Calculated properties

## Sb adatom on Fe(100)
transition-state theory on r²SCAN+rVV10 with RPBE's prefactor results
remark: this method missed its lab check on barriers
adatom hop rate per path along the easy diffusion direction at 25 °C: 3.7e-09 s⁻¹
adatom hop rate per path along the easy diffusion direction at 100 °C: 6e-05 s⁻¹
adatom hop rate per path along the easy diffusion direction at 250 °C: 3.8 s⁻¹
adatom hop rate per path along the easy diffusion direction at 400 °C: 1800 s⁻¹

## SiCl4 on NiSi(111) with mixed Ni/Si termination and an iPr-dad precoverage of 0.6 per nm², 1.54 nm² cell, iPr-dad: 1,4-diisopropyl-1,4-diazabutadiene
optB88-vdW//rev-vdW-DF2 results
remark: the same calculation in rev-vdW-DF2 missed its lab check on clean surfaces; the clean surface's cell may differ in width
adsorption energy difference from the bare surface (positive if weaker): -0.14 eV